Computed values

| crystal | space group | system | method | remark | result |
|---|---|---|---|---|---|
| Ta2VC3 | P-3m1 | - | PBE | - | V/N 10.5 A^3/atom |
| CoAl | P213 | - | PBE | - | DOS within ~0.4 eV of EF 0.924 states/eV per atom |
| zirconium molybdate | P-3m1 | free-standing 2D crystal, 3 layers | PBE+D3(BJ) | - | average distance from each atom to its closest neighbor 1.791 Å; thickness between the outermost atoms 18.86 Å; average spacing between neighboring layers 5.954 Å |
| ordered W0.5Mo0.5SSe | P3m1 | point defect Cl_S (next to 3 Mo), under -1.5% of biaxial strain in the (0001) plane, 1 in 8 | optB88-vdW | doubtful: it includes the strain energy of another functional's geometry | energy of substitution 0.98 eV |